## La2AsTe in R3m
SevenNet-0 (machine-learned potential) results
mean atomic volume: 32.5 A^3/atom

## VTiRh6 in P4/mmm
r2SCAN+SOC results
formation energy from the elements: -0.55 eV per atom

## NaCu2VSe4 in P-42m
HISS+SOC results
remark: without LO-TO splitting
highest Γ-point phonon frequency: 378 1/cm

## B4N2PAs in R3m
DFT-HSE06 results
formation energy from the elements: -0.14 eV per atom

## GaS in R-3m, under +2.25% shear between [11-20] and [0001]
DFT (LDA) results
minimum optical phonon frequency ω_min at the Γ point (imaginary modes negative): 71.85 1/cm

## Al2Se3 in Cc, +2% biaxial strain in (001), no Poisson relaxation
DFT-HSE06 results
calculated VBM–CBM gap: 2.85 eV
experiment: unstrained Al2Se3 (α, monoclinic, Cc): band gap = 3.1 eV

## Zr3Cu2AuAl3 in P-62m
DFT (LDA) results
mean atomic volume: 16.6 A^3/atom

## CaCdNH in P63mc
DFT-PBEsol results
Debye temperature (elastic): 399.9 K